Compound & Symmetry & Method & D$_{calc}$ [g/cm3] & ⟨d$_{NN}$⟩ [Å] & a-axis lattice constant [Å] & Lattice constant b [Å] & Length of lattice vector c [Å] & Average bond length from U to its 4 closest atoms [Å] \\
\hline
YURh$_4$B$_4$C$_2$ & No. 65 & PBEsol & 9.341 & 1.908 & 5.293 & 10.22 & 5.294 & 2.647 \\